Crystal  Symmetry  Theory  Mean free path of electrons at 300 K in r2SCAN [nm]
CuZrSiAs  P4/nmm  phonons alone in r²SCAN, at 300 K  18.5
Sn4PdLa2  Amm2  phonons alone in r²SCAN, at 300 K  5.3
BaPtGe3  I4mm  phonons alone in r²SCAN, at 300 K  9.2
SrCuGe3  I4mm  phonons alone in r²SCAN, at 300 K  12.6
IrRu2Li  P3m1  phonons alone in r²SCAN, at 300 K  8.6
Heusler SnPd2Lu  -  phonons alone in r²SCAN, at 300 K  4.3
PtLaGe  I41md  phonons alone in r²SCAN, at 300 K  2.2
InAc3N  Pm-3m  phonons alone in r²SCAN, at 300 K  7.5
ScH  P-3m1  phonons alone in r²SCAN, at 300 K  6.8
L12 Zn3Ti  Pm-3m  phonons alone in r²SCAN, at 300 K  5.2
Ti3ZrAs2  I4mm  phonons alone in r²SCAN, at 300 K  7.4
BeZrB  P-6m2  phonons alone in r²SCAN, at 300 K  7.8
Al2BeTh2Si  Imm2  phonons alone in r²SCAN, at 300 K  20.4
Zn3Pt4PdMg2  Pmmm  phonons alone in r²SCAN, at 300 K  35.6
Rh3ZnAl2  P-3m1  phonons alone in r²SCAN, at 300 K  52.6
RhLiH2  R-3m  phonons alone in r²SCAN, at 300 K  7.7